Calculated properties

At the r²SCAN level, Cl9 Cr1 Tl3 W1 [R3m] shows a ΔEf of -1.23 eV atom⁻¹.

According to HSE06, KPdRhF6 [Pmmm] has a ΔEf of -1.89 eV atom⁻¹.